First-principles data

[the RPA on formation and cohesion (on r2SCAN's orbitals)] Ti2TlC MAX phase (remark: from hcp Ti): formation energy by the RPA = -0.634 eV per atom
[the RPA on formation and cohesion (on r2SCAN's orbitals)] TiCu4Al in Cmmm (remark: from hcp Ti): formation energy by the RPA = -0.197 eV per atom